{"formula": "B2Rh2Zn", "sg": "No. 139", "xc": "DFT-HSE06", "N(E) within ~0.2 eV of EF [states/eV per atom]": 0.156}
{"formula": "InNSc2Y", "sg": "No. 123", "case": "under uniaxial strain of +1.5% in the [110] direction, other dimensions fixed", "xc": "DFT-HSE06", "N(E) within ~0.2 eV of EF [states/eV per atom]": 0.408, "E_strained − E_unstrained [meV/atom]": 3.107, "axial stress under uniaxial loading (tensile positive) [GPa]": 3.390}
{"formula": "MoTa2W2", "sg": "No. 107", "case": "under uniaxial strain of +3% in the [100] direction", "xc": "DFT-r2SCAN", "N(E) within ~0.2 eV of EF [states/eV per atom]": 0.501, "E_strained − E_unstrained [meV/atom]": 14.66, "axial stress under uniaxial loading (tensile positive) [GPa]": 9.137}
{"formula": "GaInPSb", "sg": "No. 129", "xc": "HISS", "remark": "doubtful", "N(E) within ~0.2 eV of EF [states/eV per atom]": 0.336}
{"formula": "Mo3Ru", "sg": "No. 223", "xc": "DFT (LDA)", "N(E) within ~0.2 eV of EF [states/eV per atom]": 1.111}
{"formula": "Au6LiPd", "sg": "No. 139", "xc": "TM", "N(E) within ~0.2 eV of EF [states/eV per atom]": 0.336}
{"formula": "AuIn2Pd", "sg": "No. 164", "xc": "vdW-DF-cx", "N(E) within ~0.2 eV of EF [states/eV per atom]": 0.419, "mean Fermi velocity ⟨vF⟩ [10⁵ m/s]": 9.261}
{"formula": "CaCdCu4", "sg": "No. 216", "xc": "DFT-PBEsol", "N(E) within ~0.2 eV of EF [states/eV per atom]": 0.589, "GH [GPa]": 39.35, "modulus of elasticity (Hill average) [GPa]": 104.1, "C11 [GPa]": 142.2, "C12 [GPa]": 75.90, "C44 [GPa]": 44.10}
{"formula": "Ga4Li5", "sg": "No. 164", "xc": "DFT-HSE06", "N(E) within ~0.2 eV of EF [states/eV per atom]": 0.116}
{"formula": "InLuZn", "sg": "No. 189", "xc": "DFT-r2SCAN", "remark": "doubtful", "N(E) within ~0.2 eV of EF [states/eV per atom]": 0.304}
{"formula": "Ir3Ru", "sg": "No. 187", "xc": "HISS", "N(E) within ~0.2 eV of EF [states/eV per atom]": 0.806, "mean Fermi velocity ⟨vF⟩ [10⁵ m/s]": 6.342}
{"formula": "CoHf2", "sg": "No. 140", "xc": "LAK", "N(E) within ~0.2 eV of EF [states/eV per atom]": 0.935}